According to PBEsol0, Sc2AlN3 (P-3m1) (-0.8% uniaxial strain along [0001]) has a calculated E_gap of 2.01 eV. At the DFT-PBE level, WTaSSe3 (P3m1, trigonal) shows a DOS within ~0.2 eV of EF of 0.436 states/eV per atom. According to PW91, HfGeO4 (Cmmm) has a directional harmonic mean hole mass ⟨1/mh*⟩⁻¹ of 1.756 m_e. At the LAK level, SnCu2Ag (Pmn21, orthorhombic) ((001) in-plane biaxial strain of +1%) shows a DOS within ~0.2 eV of EF of 0.263 states/eV per atom. At the DFT (r2SCAN) level, Sn2Ti2S5Se3 (Pm, monoclinic) shows a DOS within ~0.4 eV of EF of 0.200 states/eV per atom. Experimentally, YSe (Fm-3m) at ambient pressure has a band gap of 0 eV (a metal, no gap). According to DFT (r2SCAN), NaCl-type yttrium monoselenide (pressurized to 4 GPa) has a calculated E_gap of 0.00 eV. At the PBE+D3(BJ) level, Al3InP2As2 (Pm, monoclinic) ((001) in-plane biaxial strain of +1.6%) shows a V/N of 23.4 Å^3/atom. At the DFT-PBEsol level, TiNb3O8 (C222, orthorhombic) shows a V/N of 11.6 Å^3/atom.